{"compound": "(112̄0)-oriented YAuO₂ surface", "space_group": "R3̄m", "system": "12.4 Å slab", "method": "HISS", "calculated band-gap energy [eV]": 3.8}
{"compound": "PdGeSe₃", "space_group": "C2/m", "method": "DFT-HSE06", "calculated band-gap energy [eV]": 1.6}